Simulation summary

F-43m NdPdBi(110) on Aea2 Si2CN4(100) was studied in r²SCAN+rVV10, where its separation work equals 1.44 J/m2, its shortest nearest-neighbor distance across the interface equals 2.18 angstrom and its interface dipole equals -1.37 eV.
MgGeP₂(110) [I4̄2d] with a ZrRh₃(110) [Pm3̄m] overlayer was studied in r²SCAN+rVV10 (remark: this method failed a lab check: work of separation), where its separation work equals 3.70 J/m2.